BaSr2ZrAl2O9 in P-3m1 by MACE-MPA-0 (machine-learned potential) => V/N 12.7 A^3/atom
monoclinic Ca2SnSeS2 in C2 by DFT (PBEsol) (remark: doubtful) => electron effective mass m* 0.17 m_0